Calculations on Cd3S2Te (#15) with MS0 (remark: doubtful: it includes the strain energy of another functional's geometry) yield a formation energy of -0.40 eV/atom.
With MACE-MPA-0+D3(BJ) (machine-learned potential), we obtain for ordered MgGe0.5Si0.5As2 (#82) a bulk modulus of 66 GPa.